DFT results

At the PBE0-D3(BJ)//ωB97X-D3(BJ) level, the gas-phase reaction e + HCOCl → ClCO + H⁺ + 2e (remark: not checked against measurements) shows a thermochemical threshold at 0 K of 17.41 eV.

At the B2GP-PLYP-D3(BJ)//ωB97X-D3(BJ) level, the gas-phase dissociative ionization e⁻ + Mo(iPrCp)H2 → MoH2 + iPrCp⁺ (rearranged) + 2 e⁻ (remark: not checked against measurements) shows a thermochemical threshold at 0 K of 10.68 eV.

At the B2GP-PLYP-D3(BJ)//ωB97X-D3(BJ) level, the gas-phase dissociative ionization e⁻ + OCH2CF3 → CF3CH2 + O⁺ + 2 e⁻ (parent molecule: 2,2,2-trifluoroethoxyl radical) (remark: not checked against measurements) shows a thermochemical threshold at 0 K of 17.40 eV.

According to ωB97M-V//ωB97X-D3(BJ), the gas-phase dissociative ionization e⁻ + CF2CFCF2 → CF2CFCF⁺ + F + 2 e⁻ (parent molecule: pentafluoroallyl radical) (remark: not checked against measurements) has a thermochemical threshold at 0 K of 13.40 eV.

At the r²SCAN-D4//ωB97X-D3(BJ) level, e + HfF$_{4}$(C$_{2}$H$_{4}$) → C$_{2}$H$_{4}$ + HfF$_{4}$+ + 2e (dissociative ionization, gas phase) (remark: not checked against measurements) shows a thermochemical threshold at 0 K of 14.08 eV.

At the CCSD(T)//ωB97X-D3(BJ) level, the gas-phase dissociative electron attachment e⁻ + InH2Ph → InHPh + H⁻ (remark: not checked against measurements) shows a thermochemical threshold at 0 K of 2.34 eV.

According to CCSD(T)//ωB97X-D3(BJ), the gas-phase EI fragmentation ZrOF + e⁻ → [ZrO]⁺ + F + 2e⁻ (remark: not checked against measurements) has a thermochemical threshold at 0 K of 13.14 eV.

According to PBE0-D3(BJ)//ωB97X-D3(BJ), the gas-phase dissociative electron attachment e⁻ + RuH2Cl2 → RuHCl2 + H⁻ (remark: not checked against measurements) has a thermochemical threshold at 0 K of 1.76 eV.

At the PBE0-D3(BJ)//ωB97X-D3(BJ) level, the gas-phase reaction e + SiF$_{3}$(NCO) → SiF$_{2}$(NCO) + F⁺ + 2e (remark: not checked against measurements) shows a thermochemical threshold at 0 K of 24.16 eV.

According to r²SCAN-D4//ωB97X-D3(BJ), the gas-phase dissociative ionization e⁻ + HfCl3(dmp) → HfCl3 + dmp⁺ (rearranged) + 2 e⁻ (dmp: 3-dimethylaminopropyl) (remark: not checked against measurements) has a thermochemical threshold at 0 K of 9.01 eV.

At the B2GP-PLYP-D3(BJ)//ωB97X-D3(BJ) level, the gas-phase dissociative ionization e⁻ + NiCpH → NiCp⁺ + H + 2 e⁻ (remark: not checked against measurements) shows a thermochemical threshold at 0 K of 9.58 eV.

According to CCSD(T)//ωB97X-D3(BJ), the gas-phase ion-pair formation e⁻ + NbBr2 → NbBr⁺ + Br⁻ + e⁻ (remark: not checked against measurements) has a thermochemical threshold at 0 K of 8.26 eV.